At the DFT-LDA level, tetragonal In₂Pt₂AgCd (P4̄m2, #115) shows a density of states within about 0.2 eV of the Fermi energy of 0.447 states/eV per atom. At the r2SCAN meta-GGA level, NaBiHf2O6 (R3) (+3% uniaxial strain along [11-20], other dimensions held) shows a frequency of the lowest Γ-point optical mode (negative values denote imaginary frequencies) of 81.54 cm⁻¹, a mean clamped-ion dielectric constant of 4.554 and an orientationally averaged refractive index in the long-wavelength limit of 2.134.